Computed values

[r2SCAN meta-GGA] Ca8Rh3Pt2 (Cmmm, no. 65): intraband plasma frequency = 2.48 eV, root-mean-square Fermi velocity = 3.17 ×10⁵ m/s, product of resistivity and mean free path = 28.3 ×10⁻¹⁶ Ω m², lowest plasma frequency ωp = 2.28 eV, maximum plasma frequency = 2.64 eV, product of resistivity and electron mean free path along the most favourable axis = 26.4 ×10⁻¹⁶ Ω m²